Relaxed structures from a DFT study of Re on Si's site at the 90° Shockley partial in Si (Fd-3m)

They can include metastable forms and reference structures, such as a clean host or a free molecule. Learned potentials proposed many of the starting structures, and made any amorphous part.

The defect in the dipole's cell (ReSi575, charge +1), relaxed in r2SCAN:
576
Lattice="18.8602 -18.9094 0.0129 21.0645 18.9094 -0.0214 0 0 15.3992" pbc="T T T"
Si 19.633 -16.149 0.015
Si 21.822 -15.348 0.017
Si 21.732 -12.991 0.012
Si 17.279 -12.209 0.008
Si 23.917 -12.164 0.012
Si 17.257 -9.843 0.007
Si 23.891 -9.823 0.009
Si 19.486 -9.054 0.008
Si 19.525 -6.693 0.009
Si 26.11 -6.711 0.004
Si 28.322 -5.965 0.036
Si 8.261 -5.884 0.005
Si 15.07 -5.903 0.003
Si 21.756 -5.899 0.007
Si 28.347 -3.627 0.025
Si 34.814 -3.643 0.029
Si 15.173 -3.535 0.004
Si 21.871 -3.541 0.008
Si 3.678 -2.755 0.02
Si 17.449 -2.76 0.006
Si 24.11 -2.744 0.003
Si 17.744 -0.41 0.015
Si 1.08 0.399 0.034
Si 19.983 0.397 0
Si 20.256 2.747 0.007
Si 7.335 2.791 0.001
Si 13.742 2.893 0.018
Si 22.502 3.548 0.005
Si 15.952 3.599 0.009
Si 16.015 5.934 0.013
Si 22.612 5.906 0.003
Si 18.224 6.707 0.005
Si 24.855 6.685 0.002
Si 11.637 9.061 -0.005
Si 18.249 9.053 0.01
Si 24.889 9.051 0
Si 13.848 9.802 0.035
Si 20.455 9.849 0.001
Si 27.125 9.833 0.007
Si 20.423 12.204 0.002
Si 27.103 12.208 -0.002
Si 16.027 12.932 0
Si 22.63 12.998 -0.004
Si 22.534 15.356 -0.004
Si 18.108 16.139 -0.004
Si 3.346 -0.396 0.083
Si 7.63 0.428 0.072
Si 13.84 12.139 0.084
Si 30.583 -3.015 0.208
Si 13.351 0.61 0.265
Si 31.323 -0.679 0.642
Si 11.136 0.614 1.256
Si 11.723 -3.429 1.805
Si 33.428 -0.586 1.756
Si 10.574 2.865 1.76
Si 16.3 -16.149 1.926
Si 18.506 -15.347 1.935
Si 18.412 -12.99 1.932
Si 25.02 -12.957 1.923
Si 13.89 -12.265 1.927
Si 20.622 -12.2 1.933
Si 13.89 -9.87 1.922
Si 20.593 -9.844 1.931
Si 27.185 -9.817 1.91
Si 9.43 -9.053 1.929
Si 16.131 -9.067 1.934
Si 29.404 -9.095 1.933
Si 22.802 -9.044 1.935
Si 29.403 -6.773 1.948
Si 16.17 -6.69 1.938
Si 22.832 -6.694 1.935
Si 9.436 -6.644 1.923
Si 18.42 -5.909 1.936
Si 25.047 -5.913 1.932
Si 11.689 -5.83 1.864
Si 25.148 -3.563 1.933
Si 4.834 -3.531 1.947
Si 18.53 -3.546 1.94
Si 20.784 -2.751 1.932
Si 14.062 -2.705 1.909
Si 21.044 -0.398 1.924
Si 27.631 -0.439 1.896
Si 23.308 0.398 1.886
Si 37.697 0.401 1.919
Si 30.39 2.582 1.948
Si 16.966 2.75 1.938
Si 23.606 2.747 1.922
Si 4.071 2.763 1.932
Si 32.724 3.363 1.908
Si 19.19 3.543 1.935
Si 25.89 3.508 1.922
Si 6.223 3.609 1.905
Si 12.708 3.727 1.922
Si 32.714 5.783 1.902
Si 19.295 5.898 1.93
Si 25.977 5.878 1.918
Si 12.73 6.035 1.933
Si 28.25 6.603 1.924
Si 14.946 6.729 1.938
Si 21.517 6.698 1.927
Si 8.339 6.769 1.864
Si 28.268 9.013 1.918
Si 21.555 9.058 1.927
Si 17.153 9.841 1.935
Si 23.778 9.85 1.923
Si 17.121 12.183 1.941
Si 23.755 12.215 1.923
Si 19.31 12.99 1.927
Si 25.979 13.012 1.922
Si 19.21 15.341 1.925
Si 21.395 16.147 1.918
Si 21.074 18.505 1.928
Si 31.592 -5.995 2.026
Si 33.792 -2.884 1.973
Si 27.367 -2.792 1.969
Si 7.059 -2.705 1.954
Si 14.533 -0.376 2.011
Si 4.479 0.417 2.001
Si 16.753 0.396 1.964
Si 14.956 9.057 1.957
Si 6.791 -0.339 2.107
Si 31.618 -3.656 2.175
Si 29.868 0.241 2.267
Si 11.236 -0.344 3.464
Si 9.464 3.683 3.695
Si 15.062 -13.009 3.85
Si 26.086 -9.07 3.843
Si 12.776 -9.037 3.839
Si 12.795 -6.636 3.82
Si 10.662 -2.652 3.752
Si 24.312 -0.403 3.831
Si 36.589 -0.413 3.815
Si 1.098 0.407 3.848
Si 26.534 0.365 3.789
Si 34.294 0.355 3.752
Si 33.984 2.713 3.822
Si 13.681 2.78 3.829
Si 22.514 3.545 3.848
Si 36.208 3.536 3.829
Si 22.624 5.908 3.847
Si 9.445 6.008 3.766
Si 31.605 6.623 3.835
Si 24.868 6.693 3.839
Si 24.907 9.067 3.842
Si 27.151 9.855 3.835
Si 20.415 12.195 3.85
Si 27.147 12.251 3.837
Si 22.62 12.99 3.844
Si 22.521 15.346 3.841
Si 19.635 -16.144 3.863
Si 21.823 -15.342 3.867
Si 21.728 -12.991 3.86
Si 17.286 -12.213 3.857
Si 23.921 -12.194 3.857
Si 10.547 -9.879 3.85
Si 23.887 -9.851 3.857
Si 17.262 -9.848 3.856
Si 19.488 -9.06 3.857
Si 19.524 -6.7 3.858
Si 26.092 -6.743 3.856
Si 28.306 -6.04 3.867
Si 15.059 -5.874 3.861
Si 21.749 -5.903 3.859
Si 8.324 -5.806 3.857
Si 28.34 -3.735 3.878
Si 34.839 -3.623 3.919
Si 15.136 -3.496 3.869
Si 21.861 -3.549 3.856
Si 8.311 -3.39 3.852
Si 3.655 -2.76 3.861
Si 24.089 -2.756 3.856
Si 17.433 -2.746 3.869
Si 3.331 -0.401 3.869
Si 17.729 -0.397 3.927
Si 13.433 0.422 3.904
Si 19.999 0.396 3.884
Si 20.267 2.748 3.858
Si 26.983 2.695 3.862
Si 7.29 2.893 3.857
Si 29.329 3.378 3.915
Si 15.899 3.545 3.857
Si 29.359 5.792 3.874
Si 15.992 5.896 3.86
Si 18.205 6.683 3.853
Si 11.638 6.77 3.855
Si 18.239 9.033 3.854
Si 11.636 9.09 3.864
Si 13.852 9.818 3.88
Si 20.444 9.839 3.851
Si 13.844 12.145 3.916
Si 16.027 12.947 3.876
Si 18.121 16.148 3.857
Si 30.468 -2.873 4.089
Si 7.701 0.603 4.123
Si 29.93 -0.616 4.544
Si 9.906 0.606 5.123
Si 27.716 -0.601 5.545
Si 10.441 2.85 5.628
Si 11.715 -3.436 5.737
Si 37.715 0.402 5.725
Si 8.351 6.748 5.716
Si 16.297 -16.151 5.783
Si 18.505 -15.354 5.79
Si 18.411 -12.995 5.786
Si 25.017 -12.944 5.796
Si 13.938 -12.207 5.775
Si 20.62 -12.206 5.787
Si 20.588 -9.85 5.786
Si 13.915 -9.831 5.764
Si 27.191 -9.828 5.763
Si 22.796 -9.057 5.781
Si 29.397 -9.065 5.799
Si 9.43 -9.05 5.776
Si 16.151 -9.048 5.779
Si 16.185 -6.681 5.777
Si 22.822 -6.71 5.785
Si 29.4 -6.743 5.812
Si 9.436 -6.647 5.778
Si 18.432 -5.905 5.783
Si 25.032 -5.937 5.781
Si 11.684 -5.834 5.759
Si 25.105 -3.601 5.789
Si 4.814 -3.546 5.777
Si 18.546 -3.547 5.783
Si 27.315 -2.884 5.781
Si 33.711 -2.793 5.807
Si 7.026 -2.708 5.769
Si 14.025 -2.699 5.818
Si 20.799 -2.749 5.786
Si 21.083 -0.4 5.798
Si 33.414 -0.432 5.759
Si 4.313 0.409 5.824
Si 23.326 0.404 5.784
Si 16.952 2.743 5.784
Si 4.07 2.773 5.781
Si 23.6 2.755 5.776
Si 19.183 3.538 5.778
Si 25.872 3.53 5.766
Si 32.853 3.51 5.774
Si 6.229 3.63 5.8
Si 12.654 3.581 5.755
Si 12.699 5.927 5.765
Si 19.292 5.897 5.777
Si 25.97 5.896 5.767
Si 32.78 5.882 5.762
Si 14.913 6.687 5.781
Si 21.516 6.692 5.77
Si 28.228 6.658 5.768
Si 14.94 9.025 5.794
Si 28.259 9.047 5.763
Si 21.552 9.052 5.773
Si 17.147 9.807 5.78
Si 23.775 9.843 5.766
Si 17.133 12.146 5.781
Si 23.748 12.206 5.767
Si 19.313 12.986 5.775
Si 25.969 13.001 5.758
Si 19.232 15.342 5.777
Si 21.414 16.15 5.772
Si 21.113 18.513 5.754
Si 31.603 -6.001 5.853
Si 6.524 -0.373 5.883
Si 14.272 -0.338 5.949
Si 16.597 0.401 5.851
Si 30.631 2.673 5.851
Si 31.589 -3.678 5.956
Si 31.228 0.371 6.216
Si 9.813 -0.374 7.308
Si 10.412 -2.682 7.594
Si 26.814 0.349 7.574
Si 34.523 0.374 7.634
Si 9.46 3.675 7.588
Si 9.437 5.998 7.643
Si 19.635 -16.148 7.719
Si 21.824 -15.346 7.719
Si 15.069 -12.995 7.708
Si 21.734 -12.988 7.713
Si 17.291 -12.2 7.713
Si 23.92 -12.158 7.713
Si 10.55 -9.859 7.706
Si 17.264 -9.835 7.71
Si 23.898 -9.816 7.71
Si 12.787 -9.05 7.691
Si 19.491 -9.049 7.711
Si 26.106 -9.033 7.688
Si 12.819 -6.665 7.671
Si 19.527 -6.688 7.713
Si 26.132 -6.692 7.706
Si 8.261 -5.882 7.702
Si 15.076 -5.895 7.704
Si 21.757 -5.895 7.712
Si 28.343 -5.921 7.729
Si 28.403 -3.575 7.745
Si 34.838 -3.644 7.683
Si 8.187 -3.509 7.695
Si 15.177 -3.53 7.705
Si 21.874 -3.537 7.717
Si 3.677 -2.756 7.724
Si 17.454 -2.756 7.708
Si 24.113 -2.742 7.715
Si 17.755 -0.408 7.719
Si 24.486 -0.401 7.657
Si 36.73 -0.41 7.674
Si 1.082 0.399 7.742
Si 19.999 0.396 7.705
Si 20.257 2.748 7.704
Si 27.022 2.713 7.656
Si 34.009 2.71 7.706
Si 7.334 2.791 7.701
Si 13.741 2.891 7.716
Si 22.502 3.547 7.697
Si 29.323 3.46 7.689
Si 36.22 3.55 7.7
Si 15.951 3.597 7.705
Si 16.016 5.932 7.705
Si 22.611 5.906 7.697
Si 29.356 5.852 7.687
Si 11.64 6.74 7.685
Si 18.224 6.707 7.705
Si 24.852 6.688 7.69
Si 31.607 6.65 7.683
Si 11.641 9.064 7.695
Si 18.25 9.053 7.709
Si 24.888 9.054 7.692
Si 13.854 9.803 7.721
Si 27.12 9.846 7.683
Si 20.455 9.85 7.7
Si 13.847 12.131 7.741
Si 20.423 12.205 7.702
Si 27.1 12.216 7.685
Si 16.033 12.932 7.692
Si 22.63 12.999 7.697
Si 22.531 15.356 7.704
Si 18.122 16.136 7.696
Si 3.348 -0.396 7.787
Si 7.629 0.428 7.771
Si 30.611 -2.838 7.921
Si 13.35 0.608 7.963
Si 31.136 -0.583 8.445
Si 11.135 0.613 8.954
Si 33.35 -0.617 9.389
Si 11.724 -3.424 9.504
Si 10.574 2.863 9.458
Si 16.312 -16.15 9.641
Si 18.516 -15.345 9.644
Si 18.417 -12.988 9.637
Si 25.021 -12.956 9.623
Si 13.894 -12.252 9.629
Si 20.626 -12.195 9.636
Si 13.894 -9.86 9.624
Si 20.599 -9.838 9.634
Si 27.185 -9.816 9.609
Si 16.135 -9.061 9.636
Si 29.399 -9.09 9.63
Si 9.43 -9.036 9.631
Si 22.809 -9.034 9.636
Si 29.403 -6.766 9.638
Si 16.173 -6.684 9.641
Si 22.845 -6.683 9.637
Si 9.437 -6.633 9.624
Si 18.422 -5.905 9.639
Si 25.061 -5.891 9.63
Si 11.69 -5.823 9.565
Si 4.835 -3.534 9.648
Si 18.533 -3.541 9.644
Si 25.172 -3.54 9.645
Si 33.778 -2.905 9.617
Si 14.063 -2.702 9.609
Si 20.789 -2.746 9.637
Si 21.077 -0.396 9.628
Si 27.668 -0.392 9.634
Si 23.36 0.398 9.586
Si 37.697 0.399 9.632
Si 4.073 2.763 9.633
Si 16.966 2.753 9.636
Si 23.609 2.751 9.609
Si 32.719 3.393 9.612
Si 19.191 3.544 9.632
Si 25.887 3.514 9.59
Si 6.224 3.61 9.605
Si 12.708 3.724 9.621
Si 32.719 5.809 9.607
Si 19.296 5.899 9.629
Si 25.974 5.889 9.604
Si 12.732 6.031 9.629
Si 14.95 6.719 9.632
Si 21.518 6.698 9.624
Si 28.222 6.687 9.6
Si 8.338 6.769 9.563
Si 14.962 9.042 9.636
Si 21.555 9.058 9.626
Si 28.254 9.068 9.605
Si 17.153 9.842 9.635
Si 23.779 9.85 9.62
Si 17.12 12.187 9.635
Si 23.755 12.214 9.622
Si 19.309 12.989 9.63
Si 25.98 13.009 9.62
Si 19.194 15.338 9.638
Si 21.384 16.145 9.63
Si 21.074 18.504 9.638
Si 31.609 -6.058 9.695
Si 7.059 -2.707 9.655
Si 27.391 -2.746 9.665
Si 14.534 -0.374 9.71
Si 4.482 0.416 9.703
Si 16.753 0.399 9.662
Si 30.359 2.704 9.673
Si 31.637 -3.743 9.809
Si 6.793 -0.34 9.807
Si 29.841 0.415 10.14
Si 11.235 -0.343 11.163
Si 34.219 0.299 11.419
Si 9.464 3.678 11.394
Si 12.775 -9.031 11.54
Si 26.108 -9.035 11.539
Si 12.796 -6.631 11.521
Si 10.662 -2.65 11.453
Si 36.552 -0.421 11.511
Si 1.106 0.409 11.549
Si 26.592 0.402 11.535
Si 33.956 2.676 11.518
Si 13.683 2.78 11.528
Si 26.962 2.752 11.546
Si 22.516 3.545 11.54
Si 36.186 3.518 11.53
Si 22.623 5.909 11.544
Si 29.32 5.928 11.546
Si 9.444 6.002 11.463
Si 31.597 6.642 11.534
Si 24.867 6.693 11.535
Si 24.906 9.067 11.54
Si 27.147 9.866 11.543
Si 27.146 12.257 11.542
Si 22.621 12.987 11.547
Si 22.518 15.343 11.545
Si 19.646 -16.141 11.567
Si 21.832 -15.335 11.569
Si 15.049 -13.024 11.551
Si 21.737 -12.981 11.56
Si 17.276 -12.22 11.559
Si 23.931 -12.178 11.557
Si 10.549 -9.865 11.553
Si 17.259 -9.853 11.557
Si 23.905 -9.828 11.555
Si 19.487 -9.06 11.558
Si 19.528 -6.699 11.559
Si 26.131 -6.692 11.551
Si 15.058 -5.871 11.562
Si 21.756 -5.896 11.559
Si 28.35 -5.946 11.55
Si 8.324 -5.803 11.559
Si 28.456 -3.6 11.571
Si 34.776 -3.616 11.596
Si 15.135 -3.494 11.57
Si 21.87 -3.541 11.559
Si 8.312 -3.388 11.553
Si 3.655 -2.765 11.564
Si 17.43 -2.744 11.568
Si 24.101 -2.74 11.559
Si 3.336 -0.405 11.57
Si 17.73 -0.394 11.623
Si 24.354 -0.389 11.557
Si 13.433 0.423 11.602
Si 20.002 0.397 11.575
Si 20.269 2.749 11.554
Si 7.29 2.89 11.556
Si 15.9 3.548 11.558
Si 29.244 3.579 11.556
Si 15.993 5.899 11.561
Si 18.207 6.684 11.554
Si 11.637 6.761 11.551
Si 18.239 9.034 11.554
Si 11.632 9.081 11.555
Si 13.861 9.767 11.571
Si 20.445 9.838 11.552
Si 13.864 12.084 11.569
Si 20.415 12.193 11.552
Si 16.02 12.949 11.576
Si 18.079 16.143 11.57
Si 30.643 -2.777 11.712
Si 7.703 0.601 11.823
Si 30.101 0.281 12.617
Si 9.907 0.605 12.824
Si 10.442 2.85 13.328
Si 11.714 -3.436 13.438
Si 27.815 -0.464 13.361
Si 37.705 0.399 13.408
Si 30.404 2.591 13.359
Si 32.723 3.374 13.44
Si 8.347 6.736 13.412
Si 21.108 18.512 13.445
Si 16.292 -16.154 13.477
Si 18.503 -15.353 13.488
Si 18.411 -12.994 13.484
Si 25.014 -12.949 13.495
Si 13.891 -12.26 13.47
Si 20.622 -12.2 13.486
Si 13.892 -9.867 13.462
Si 20.596 -9.842 13.483
Si 27.177 -9.842 13.458
Si 16.133 -9.07 13.477
Si 29.382 -9.096 13.49
Si 9.427 -9.049 13.481
Si 22.807 -9.041 13.479
Si 29.34 -6.775 13.497
Si 16.175 -6.696 13.476
Si 22.844 -6.688 13.481
Si 9.435 -6.647 13.481
Si 31.58 -6.206 13.519
Si 18.424 -5.913 13.48
Si 25.062 -5.897 13.475
Si 11.683 -5.834 13.46
Si 18.539 -3.553 13.481
Si 4.818 -3.549 13.48
Si 25.164 -3.548 13.479
Si 20.792 -2.751 13.483
Si 27.393 -2.783 13.466
Si 33.668 -2.83 13.549
Si 7.029 -2.709 13.47
Si 14.023 -2.698 13.518
Si 33.338 -0.463 13.463
Si 21.07 -0.401 13.493
Si 4.316 0.407 13.523
Si 16.594 0.403 13.547
Si 23.307 0.41 13.48
Si 16.953 2.746 13.486
Si 4.073 2.771 13.481
Si 23.59 2.761 13.477
Si 19.186 3.537 13.477
Si 25.856 3.543 13.47
Si 6.23 3.626 13.499
Si 12.655 3.581 13.455
Si 32.72 5.792 13.453
Si 12.7 5.926 13.464
Si 19.293 5.896 13.478
Si 25.961 5.906 13.471
Si 14.915 6.684 13.488
Si 21.519 6.69 13.472
Si 28.217 6.675 13.49
Si 14.942 9.024 13.505
Si 21.554 9.05 13.474
Si 28.252 9.058 13.48
Si 17.146 9.811 13.481
Si 23.778 9.838 13.469
Si 17.126 12.152 13.482
Si 23.75 12.202 13.468
Si 19.309 12.985 13.477
Si 25.971 12.996 13.467
Si 19.214 15.341 13.476
Si 21.402 16.149 13.469
Si 6.526 -0.374 13.584
Si 14.27 -0.336 13.648
Si 31.621 -3.922 13.663
Re 31.259 -1.531 13.733
Si 9.815 -0.375 15.01
Si 10.412 -2.683 15.295
Si 26.727 0.366 15.302
Si 34.506 0.353 15.327
Si 9.461 3.674 15.287
Si 9.436 5.998 15.342
Si 15.054 -13.009 15.399
Si 10.543 -9.885 15.402
Si 12.778 -9.067 15.389
Si 26.098 -9.049 15.386
Si 12.814 -6.677 15.369
Si 8.187 -3.51 15.396
Si 24.43 -0.401 15.364
Si 36.724 -0.409 15.355
Si 26.978 2.713 15.376
Si 33.97 2.682 15.374
Si 29.299 3.357 15.36
Si 36.189 3.536 15.379
Si 29.356 5.78 15.379
Si 31.592 6.613 15.378
Si 11.641 6.737 15.384
